DFT results

[vdW-DF-cx] La2Ag3Al in Fmmm, +4.5% shear strain between [001] and [010]: D(E) averaged from about 0.4 eV below to about 0.4 eV above EF = 0.819 states/eV per atom
[HSE06] G-phase Al12Mn, +1.5% uniaxial strain along [111]: D(E) averaged from about 0.4 eV below to about 0.4 eV above EF = 0.203 states/eV per atom
[GFN1-xTB (tight binding)] TaSi6C3Ge4 in R3m, rhombohedral: D(E) averaged from about 0.4 eV below to about 0.4 eV above EF = 0.367 states/eV per atom
[r2SCAN] MoWRuO8 in Cm, monoclinic: D(E) averaged from about 0.4 eV below to about 0.4 eV above EF = 0.215 states/eV per atom
[r2SCAN+rVV10] Sn2Ta2S7Se in P3m1, trigonal, +4.5% shear strain between [11-20] and [1-100]: D(E) averaged from about 0.4 eV below to about 0.4 eV above EF = 0.299 states/eV per atom, energy relative to the unstrained structure = 7.514 meV atom⁻¹, shearing stress = 2.532 GPa
[LDA] Ti3C2Si in P63/mmc, +3% biaxial strain in the (10-10) plane: D(E) averaged from about 0.4 eV below to about 0.4 eV above EF = 0.335 states/eV per atom
[PBEsol] AlIn5N3As3 in P3m1, trigonal: D(E) averaged from about 0.4 eV below to about 0.4 eV above EF = 0.203 states/eV per atom
[WC] MnCaO2 in P4/mmm, tetragonal, spins up-up-down-down: D(E) averaged from about 0.4 eV below to about 0.4 eV above EF = 0.234 states/eV per atom, largest local magnetic moment (spin contribution) = 2.692 μ_B, energy relative to the ferromagnetically initialized state = -32.77 meV per Mn atom
[TASK] Au2GeSe3 in P31m: D(E) averaged from about 0.4 eV below to about 0.4 eV above EF = 0.452 states/eV per atom
[r2SCAN] LaYRh2In4 in C2/m, at 3 GPa: D(E) averaged from about 0.4 eV below to about 0.4 eV above EF = 0.462 states/eV per atom
[PBEsol+SOC] CoMn2Si3 in Cmmm, orthorhombic, +4.5% uniaxial strain along [100]: D(E) averaged from about 0.4 eV below to about 0.4 eV above EF = 0.608 states/eV per atom, largest local magnetic moment (spin contribution) = 1.730 μ_B, maximum absolute local orbital moment = 0.042 μ_B
[HSE06] Zn13Ni in C2/m, monoclinic: D(E) averaged from about 0.4 eV below to about 0.4 eV above EF = 0.199 states/eV per atom
[AM05] SnCo3Y3 in Cmcm, orthorhombic: D(E) averaged from about 0.4 eV below to about 0.4 eV above EF = 1.004 states/eV per atom, spin polarization ratio near the Fermi energy = -8.72 %, largest local magnetic moment (spin contribution) = 0.456 μ_B
[HSE12] AlRu6Ti5 in Immm, orthorhombic: D(E) averaged from about 0.4 eV below to about 0.4 eV above EF = 0.203 states/eV per atom
[LDA] Ag2BeGeSe4 in Ama2, orthorhombic: D(E) averaged from about 0.4 eV below to about 0.4 eV above EF = 0.398 states/eV per atom
[r2SCAN] MoCo2 in I41/amd, on the lattice of TaCo2: D(E) averaged from about 0.4 eV below to about 0.4 eV above EF = 0.990 states/eV per atom, spin polarization ratio near the Fermi energy = -7.49 %, largest local magnetic moment (spin contribution) = 1.272 μ_B